Calculations on an O atom (bonded to 2 In and 1 Ga; 2.79 Å from the defect) at an O vacancy (charge 0; the missing O was bonded to 1 In and 2 Ga; nearest metals Ga at 1.4 Å, Ga at 1.5 Å, In at 2.3 Å, In at 3.3 Å and In at 3.7 Å) in amorphous InGaZnO4 (cooled at 270 K/ps) with DFT (r2SCAN) (remark: not checked against measurements; a learned potential made the glass; includes a lasting rearrangement of the glass; with the core hole its sign may differ) yield an O 1s binding energy shift without final-state effects, relative to the O average in the defect-free film of -0.24 eV and an O 1s binding energy shift in the initial-state approximation, relative to the same atom without the defect of 0.02 eV.
With r2SCAN+rVV10, we obtain for the reaction HfCp(NMe2)3 → C11H22HfN3* + H* (by C-H scission; HfCp(NMe2)3 = (cyclopentadienyl)tris(dimethylamido)hafnium) at a full inhibitor layer of trimethoxy(phenyl)silane (bound by SiPh(OMe)3 → SiC9H13O3* + ½ H2; 1.3 per nm²) on bare W(110) (1.48 nm² cell) a Bader charge of the reacting W atom at the transition state of 0.22 e, a Bader charge of the reacting C atom at the transition state of 0.23 e and a Bader charge of the reacting H atom at the transition state of -0.24 e.
With RPBE//rev-vdW-DF2, we obtain for AlHBr* -> AlH* + Br* on γ-TiAl(110) with Al termination (remark: this method puts whole depositions too far uphill) a reaction energy relative to isolated adsorbed species, without coadsorbate interactions of 0.21 eV.
With r2SCAN on r2SCAN+rVV10 geometries, we obtain for a Si atom (in ClHSi; bonded to H and Cl, and to 2 N of the surface) of the adsorbed product of the step N-H* + N-SiHCl2* → (N)2SiHCl* + HCl (earlier: SiHCl3 binds at N-H and loses Cl as HCl) on β-Si3N4(0001) termination carrying 6.0 NH2 + 6.0 NH per nm² (adsorbate coverage of 0.67 per nm²) (remark: the product may have lower forms) an initial-state Bader charge of Si (no core hole) of 2.92 e, a Q_Bader of Si (final state, incl. core-hole charge) of 2.50 e and a Bader electron gain ΔN of the adsorbate in response to core ionization (overestimates the transferred charge) of 0.67.
Calculations on the band of the Si-Si stretch of SiH3 bonded to Si (mixed with the motion of the slab's own bonds; one mode per cell) at the reacting site after the step SiH4(g) → SiH3* + H* (at the two atoms of one dimer (bare Si and bare Si)) on clean Si0.5Ge0.5(001)-2×1 (2.5 nm² cell) with rev-vdW-DF2 (remark: the product may have lower forms) yield an average interatomic distance in the bonds that stretch of 2.343 Å.
Calculations on the reaction BuNH2 → C4H10N* + H* (by N-H scission; BuNH2 = butylamine) on amorphous HfO2 with 6.7 OH/nm² (in-plane cell area 1.19 nm²) with r2SCAN+rVV10 (remark: one patch of a glass that a learned potential made) yield a Bader charge of the reacting Hf atom at the transition state of 2.71 e, a Bader charge of the reacting O atom at the transition state of -1.26 e, a Bader charge of the reacting N atom at the transition state of -1.31 e and a Bader charge of the reacting H atom at the transition state of 0.60 e.
Calculations on GaEt3 adsorbed on Ru(0001), with a quarter layer of O in hcp hollows (2×2) (associative (non-dissociative) adsorption at 0.99 nm⁻²) with rev-vdW-DF2 (remark: not checked against measurements; at best metastable, as a reacted form is lower in r2SCAN+rVV10) yield an electronic adsorption energy ΔE_ads, exothermic negative of -1.64 eV.
Calculations on Ni(NH3)2(OH)(H2O)3⁺ (aq) (octahedral, S = 1) with ωB97M-V/SMD//B3LYP-D4 with 12 explicit outer waters yield a combined IAO charge of all outer-sphere H2O molecules of 0.02 e.